Simulation summary

DFT (r2SCAN) predicts that a Ga atom (bonded to 4 O; 3.53 Å from the defect) at an O vacancy holding one H (charge -1; as H on metal; the missing O was bonded to 1 In and 2 Ga; nearest metals Ga at 1.9 Å, Ga at 2.1 Å, In at 2.2 Å, In at 3.5 Å and Ga at 3.7 Å) in amorphous In-Ga-O with In:Ga = 1:1 (remark: such values missed their lab check; a learned potential made the glass; metals trap two of the electrons, and in HSE06 such forms are almost never as stable as charge +1; the sign means little, as η is near 1) has a ⁷¹Ga quadrupole coupling C_Q (eQV_zz/h) of 12.9 MHz and a η (EFG) of 0.90.

transition-state theory on r2SCAN+rVV10 gives dicarbonyl(methylcyclopentadienyl)(nitrosyl)molybdenum adsorbed on hydroxylated m-ZrO2(-111) surface (4.5 bridging OH/nm²) (1.33 nm² cell) (remark: not checked against measurements) an Arrhenius activation energy E_a,des for desorption of the intact molecule, T = 250 °C of 0.97 eV, a lg(A/s⁻¹) for desorption of the undissociated molecule, T = 250 °C of 18.9, a base-10 logarithm of the rate constant for desorption of the intact molecule in s⁻¹ at 150 °C of 7.3, a base-10 logarithm of the rate constant for desorption of the intact molecule in s⁻¹ at 250 °C of 9.6, a base-10 logarithm of the rate constant for desorption of the intact molecule in s⁻¹ at 350 °C of 11.1 and a base-10 logarithm of the rate constant for desorption of the intact molecule in s⁻¹ at 450 °C of 12.1.

r2SCAN+rVV10 gives the reaction MoO2Cl2 → MoOCl2* + O* (dissociative adsorption) on clean Cu(111) (0.88 nm² cell) a zero-point correction to E_ads before reaction of -0.01 eV.

r2SCAN+rVV10 predicts that one Cs atom on free-standing monolayer h-BN with a single B vacancy whose 3 rim atoms are replaced by O (where it lands, in a periodic sheet of 71 atoms) has an E_HOMO vs. vacuum level on the side with the atom of -2.24 eV and an E_LUMO vs. vacuum level on the side with the atom of -1.62 eV.

ωB97M-V//r2SCAN+rVV10 predicts that the reaction C3H9OSi* + H2O → C3H10OSi + OH* at a full inhibitor layer of (dimethylamino)trimethylsilane (bound by SiMe3(NMe2) + H* → SiC3H9* + C2H7N; 3.4 per nm²) on amorphous TiO2 with 4.1 OH per nm² (1.46 nm² cell) (remark: r2SCAN+rVV10 missed its lab check on layers' densities and losses; one patch of a glass that a learned potential made) has an activation barrier from the adsorbed state of 0.85 eV, a transition-state energy relative to the separated reactants of 0.42 eV, an energy change of reaction from isolated reactants to adsorbed products of 0.22 eV, a reaction energy between isolated reactants and isolated products of 0.70 eV and an energy cost of desorbing the volatile by-product of 0.48 eV.

HSE06 (relaxed in HSE06) gives molecular O2 trapped interstitially in an amorphous In/Ga/Zn oxide, In:Ga:Zn = 2:1:1 (at a site beside a void where it rests at charge 0 as a triplet O2 molecule, with O bonded to no metal, and O bonded to no metal) (remark: a learned potential made the glass; not checked against measurements, and a related check on crystals missed; one site in one model) a charge-state transition level (0/-2) under the CBM of -0.02 eV, a charge-state transition level (0/-1) under the CBM of 0.21 eV and a charge-state transition level (-1/-2) under the CBM of -0.25 eV.

rev-vdW-DF2 predicts that cyclo[CH2CH2CH2CHCH] adsorbed on Al-terminated γ-TiAl(110) has a r_max(C–C), adsorbate-internal bonds of 1.55 Å.

rev-vdW-DF2 gives the reaction MoCp2Cl2* + H* → MoCp2Cl* + HCl* on Mo(110) (remark: this method puts whole depositions too far uphill) a ΔE_r (each adsorbed species calculated separately) of -0.80 eV.

r2SCAN-D4//ωB97X-D3(BJ) predicts that the gas-phase dissociative ionization e⁻ + InMe3(OMe2) → InMe3⁺ + Me2O + 2 e⁻ (remark: not checked against measurements) has a thermochemical threshold E_th(0 K) of 8.31 eV.

HSE06 on r2SCAN+rVV10 geometries predicts that the polar Pca2₁ phase of ZrO2 with 6.25 cat.% Sr and compensating vacancies on 3.12% of O sites ((111) film at -2% biaxial strain, one quasi-random Zr30Sr2O62 cell) (remark: not checked against measurements) has a calculated band-gap energy (counting any defect levels) of 5.22 eV.

RPBE-D3//r2SCAN+rVV10 gives SiH2Cl2 adsorbed on amorphous Si3N4 (NH2: 4.3 nm⁻², NH: 4.3 nm⁻²) (coverage 0.86 per nm², intact) (remark: not checked against measurements; one small patch, and a learned potential made the glass; the surface is metastable, as it has a lower form) a binding energy to the surface (negative if bound) of -0.88 eV.

rev-vdW-DF2 gives gaseous Zn2(C5H11N2)4 (C5H11N2 has SMILES C=C(C)[N-]N(C)C) (from the crystal with space group P21, 2 formula units per primitive cell) a dipole moment of 2.76 D, an average zinc–nitrogen bond length of 2.164 Å and an average zinc–carbon bond length of 2.070 Å.

DFT (r2SCAN) predicts that 3C-SiC (F-43m) with N on 6.25% of the C sites (3.0×10²¹ cm⁻³) (periodic array of neutral dopants, at the undoped r2SCAN lattice, no spin-orbit coupling) (remark: not checked against measurements) has a valence-band shift ΔE_v relative to the undoped crystal, aligned at the host cores of -0.144 eV, a retained spectral weight at the valence band maximum (VBM) of 95 %, a N share of the VB edge of 2.2 %, a ΔE_C on doping (host-core aligned) of -0.110 eV, a retained spectral weight at the conduction band minimum (CBM) of 99 % and a N character of the CBM of 2.3 %.

r2SCAN+rVV10 predicts that the reaction Si-O + HF → Si-F + H-O of one molecule with one Si-O bond in amorphous Al2SiO5 (at one 1.57 Å bond picked for a low transition state, with the attacked Si bonded to 4 O, and the leaving O to 1 Si and 1 Al at an angle of 121° to the bond, at the transition state) (remark: a learned potential made the glass; other bonds change too; the attacked bond doesn't fully break) has a QTAIM charge of the attacked Si center of 3.25 e, a QTAIM charge of the leaving O atom of -1.56 e, a Bader charge on the F atom of the molecule of -0.82 e and a Bader charge on the transferred H atom of 0.68 e.

DFT (PBEsol) gives O diffusion along the (10-12)[1-210] symmetric tilt grain boundary in hcp Ru (remark: the same calculation in r2SCAN missed its lab check) a relative energy of substitutional O, referenced to the most stable O state there of 0.49 eV and an energy of O in the interstitial position above its ground-state configuration there of 0.00 eV.

r2SCAN ΔSCF on r2SCAN+rVV10 geometries gives a Cl atom (bonded to Si of the surface; one of 2 alike) of intact adsorbed InCl3 on adsorbate-free Si(100) with buckled Si-Si dimers in a p(2×2) arrangement (coverage 0.85 per nm²) (remark: its lab check passed, but had no case like this; partly dissociated, with a bond stretched by over 18%; at best metastable, as a reacted form is lower) a Cl 2p3/2 core-electron binding energy (CEBE) from the adsorbate-free substrate's vacuum level on a scale anchored to one measured line of 204.15 eV.

PBE0-D3(BJ)/SMD//B3LYP-D4 with no outer waters predicts that the aqueous conversion of [Hf(C4H3O6)(OH)2(H2O)]⁻ (distorted octahedral, singlet, ligand bound by 1 alcohol O and 2 carboxyl O, protonated at alcohol O) to [Hf(C4H3O6)(OH)2(H2O)2]⁻ (pentagonal bipyramidal, singlet, ligand bound by 1 alcohol O and 2 carboxyl O, protonated at alcohol O) (balanced by liquid water; ligand, in any protonation state: L-tartrate) (remark: not checked against measurements) has a standard ΔG at 25 °C of 16.5 kJ/mol.

HSE06 on r2SCAN geometries predicts that an In atom (bonded to 6 O at 2.09 to 2.33 Å) in amorphous oxide with a metal composition of In:Ga:Zn = 2:1:2 (defect-free, quenched sample 2) (remark: such values missed their lab check, which had only other elements; a learned potential made the glass) has a quadrupole coupling constant C_Q of ¹¹⁵In of -213 MHz.

r2SCAN+rVV10 gives the band of the Si-O stretch of OH bonded to Si (mixed with the motion of the slab's own bonds; the lower in wavenumber of 2 such; one mode per cell) at the reacting site after the step O-H* + SiMe3(NMe2) → O-SiMe2(NMe2)* + CH4 on amorphous SiO2 surface model (OH coverage = 4.1 nm⁻²) (1.5 nm² cell) (remark: not checked against measurements; one small patch, and a learned potential made the glass; noisy force constants; the product may have lower forms) an IR intensity per cell with the field normal to the surface of 6.8 km/mol.

rev-vdW-DF2 predicts that surface-bound CH2C(CH)C(CH2)CH2 on aluminum-terminated RuAl(100) has a nearest-neighbour C_ads–Al_surf distance of 1.98 Å and a r_max(C–C), adsorbate-internal bonds of 1.48 Å.

B2GP-PLYP-D3(BJ)//ωB97X-D3(BJ) gives gaseous FeO (name: iron monoxide) (remark: not checked against measurements) an EA_vert of 1.81 eV and an adiabatic electron affinity of 1.89 eV.

r2SCAN+rVV10 predicts that polar orthorhombic (Pca21) ZrO2 with La on 12.5% of the cation sites, Ge on 6.25% of the cation sites and compensating vacancies on 3.12% of the O sites (stress-free, one quasi-random Zr26La4Ge2O62 cell, uniform polarization reversal through the tetragonal structure) (remark: not checked against measurements; the polar phase is strongly distorted; a more distorted form of the stress-free polar phase is lower; the tetragonal structure is distorted; the reversed state isn't stable) has a barrier to reach the tetragonal phase of 9.9 meV per formula unit.

hybrid DFT (HSE06) predicts that Va_N in c-boron nitride (charge 0, spin 1/2, about D2d symmetry, nucleus: B with 4 N at 1.56 Å, 2.52 Å from the atom with the most spin, mean of 8 alike) has an e²qQ/h for ¹¹B of 0.06 MHz, an atomic spin population (Voronoi partitioning) of 0.008 electrons, a s contribution to the site's PAW-sphere spin magnetisation of 0.002 electrons and an integrated p spin density inside the atomic PAW sphere of 0.005 electrons.

hybrid DFT (HSE06) predicts that the N_O–N_O complex in alpha-aluminum oxide in No. 167 (charge +1, spin 1/2, about C1 symmetry, nucleus: N with 1 N at 1.42 Å and 3 Al at 1.93 to 2.05 Å, part of the defect and with the most spin) has an integrated p spin density inside the atomic PAW sphere of 0.374 electrons.